DFT results

With rev-vdW-DF2//r²SCAN+rVV10, we obtain for the reaction Zn* + 2 CH3SH(g) → Zn vacancy holding 2 H + Zn(SCH3)2(g) at a top Zn atom (originally bonded to 3 O) on pristine wurtzite ZnO(10-10) (surface area of 1.34 nm² per cell) (remark: r2SCAN+rVV10 missed its lab check on which materials etch) an overall reaction energy per atom removed of -0.41 eV. With HSE06-D3(BJ)//r²SCAN+rVV10, we obtain for the reaction Hf* + 4 F* + 3 Sn(acac)2(g) → Hf vacancy + HfF(acac)3(g) + 3 SnF(acac)(g) at a top Hf atom (originally bonded to 6 F) on glassy HfF4 (surface area of 1.39 nm² per cell) (remark: r2SCAN+rVV10 missed its lab check on which materials etch; one site of one small amorphous model) an overall reaction energy per atom removed of 1.80 eV. Calculations on the reaction Hf* + 4 F* + NH3(g) → Hf vacancy + HfF4(NH3)(g) at a top Hf atom (originally bonded to 5 F and 1 O) on a-HfO2 with 6.7 F/nm² (surface area of 1.19 nm² per cell) with rev-vdW-DF2//r²SCAN+rVV10 (remark: not checked against measurements; one patch of a glass that a learned potential made; the surface is metastable, as it has a lower form) yield an overall reaction energy per atom removed of 2.42 eV. Calculations on the etch reaction HfF4(s) + 2 HCOOH(g) → HfF2(HCOO)2(g) + 2 HF(g) of crystalline HfF4 (C2/c) with r²SCAN+rVV10 yield an overall reaction energy per atom removed of 3.01 eV. Calculations on the reaction Ga* + 3 F* + 2 CH4(g) → Ga vacancy + GaF(CH3)2(g) + 2 HF(g) at a top Ga atom (originally bonded to 5 F) on glassy GaF3 (surface area of 1.39 nm² per cell) with HSE06-D3(BJ)//r²SCAN+rVV10 (remark: r2SCAN+rVV10 missed its lab check on which materials etch; one site of one small amorphous model) yield an overall reaction energy per atom removed of 4.19 eV. Calculations on the reaction Sn* + 4 F* + 2 Sn(acac)2(g) → Sn vacancy + SnF2(acac)2(g) + 2 SnF(acac)(g) at a top Sn atom (originally bonded to 6 F) on SnF4(001) facet (surface area of 1.65 nm² per cell) with RPBE//r²SCAN+rVV10 (remark: r2SCAN+rVV10 missed its lab check on which materials etch) yield an overall reaction energy per atom removed of 0.08 eV. With rev-vdW-DF2//r²SCAN+rVV10, we obtain for the etch reaction Co(s) + 2 Hacac(g) → Co(acac)2(g) + H2(g) of elemental Co in bulk form (P63/mmc) (remark: only r2SCAN+rVV10 has a lab check's verdict; another spin state is close in energy) an overall reaction energy per atom removed of 1.15 eV. With RPBE//r²SCAN+rVV10, we obtain for the reaction In* + 3 F* + 2 Ga(NMe2)3(g) → In vacancy + InF(NMe2)2(g) + 2 GaF(NMe2)2(g) at a top In atom (originally bonded to 3 O and 3 F) on fluorinated In2O3(111) surface of the bixbyite phase at a F coverage of 3.4 nm⁻² (surface area of 1.78 nm² per cell) (remark: r2SCAN+rVV10 missed its lab check on which materials etch) an overall reaction energy per atom removed of 3.19 eV. With HSE06-D3(BJ)//r²SCAN+rVV10, we obtain for the reaction Ga* + 3 HCl(g) + 2 pyridine(g) → Ga vacancy holding 3 H + GaCl3(py)2(g) (py = pyridine) at a top Ga atom (originally bonded to 3 O) on β-Ga2O3 (010), clean surface (surface area of 1.37 nm² per cell) (remark: not checked against measurements; the surface is metastable, as it has a lower form) an overall reaction energy per atom removed of -6.05 eV. With ωB97M-V//r²SCAN+rVV10, we obtain for the reaction Al* + 3 F* + 2 CH4(g) → AlF(CH3)2(g) + 2 HF(g) at the added Al atom (originally bonded to 5 F) on α-AlF3 (01-12) surface with one additional AlF3 unit on it (surface area of 1.92 nm² per cell) (remark: r2SCAN+rVV10 missed its lab check on which materials etch) an overall reaction energy per atom removed of 6.99 eV. With RPBE//r²SCAN+rVV10, we obtain for the reaction Sn* + 4 Hacac(g) → Sn vacancy holding 4 H + Sn(acac)4(g) at a top Sn atom (originally bonded to 5 O) on bare (110) surface of rutile SnO2 (surface area of 1.29 nm² per cell) (remark: r2SCAN+rVV10 missed its lab check on which materials etch; sensitive to the slab's thickness) an overall reaction energy per atom removed of 0.56 eV. Calculations on the etch reaction CuCl2(s) + DME(g) → CuCl2(DME)(g) (DME = 1,2-dimethoxyethane) of crystalline CuCl2 (C2/m) with rev-vdW-DF2//r²SCAN+rVV10 (remark: only r2SCAN+rVV10 has a lab check's verdict) yield an overall reaction energy per atom removed of 0.79 eV.